Calculated properties

HgTiN2 (P3m1) was studied in AM05 (remark: without LO-TO splitting), where its top zone-centre optical mode equals 824 cm⁻¹.

Within PET-MAD-S 1.6 (machine-learned potential), Ti2WGe6 (C222) (remark: without LO-TO splitting) is found to have a top zone-centre optical mode of 282 cm⁻¹.

Within MACE-MPA-0+D3(BJ) (machine-learned potential), La2YLuO6 (#156) (remark: without LO-TO splitting) is found to have a top zone-centre optical mode of 578 cm⁻¹.

Within PET-OMAD-S (machine-learned potential), Zr3Ta2C5 (#166) (remark: without LO-TO splitting) is found to have a top zone-centre optical mode of 670 cm⁻¹.

AgBiOTe (#129) was studied in SevenNet-l3i5 (machine-learned potential) (remark: without LO-TO splitting), where its top zone-centre optical mode equals 354 cm⁻¹.

Within MACE-MPA-0 (machine-learned potential), Pt2InAs (#31) (remark: without LO-TO splitting) is found to have a top zone-centre optical mode of 206 cm⁻¹.

PbSnSTe (#160) was studied in MACE-MPA-0 (machine-learned potential) (remark: without LO-TO splitting), where its top zone-centre optical mode equals 158 cm⁻¹.

Within PBE, In3Al2As2Sb3 (#44) (remark: without LO-TO splitting) is found to have a top zone-centre optical mode of 315 cm⁻¹.

InSb3Se3Te3 (#6) was studied in PET-OMat-S+D3(BJ) (machine-learned potential) (remark: without LO-TO splitting), where its top zone-centre optical mode equals 184 cm⁻¹.

Within MACE-MPA-0 (machine-learned potential), AgCu3O2 (#166) (remark: without LO-TO splitting) is found to have a top zone-centre optical mode of 587 cm⁻¹.

Sb4Se3Te3 (#12) was studied in PET-OMAD-S+D3(BJ) (machine-learned potential) (remark: without LO-TO splitting), where its top zone-centre optical mode equals 184 cm⁻¹.

Within r²SCAN+D4, InGaSe2 (#186) (remark: without LO-TO splitting) is found to have a top zone-centre optical mode of 270 cm⁻¹.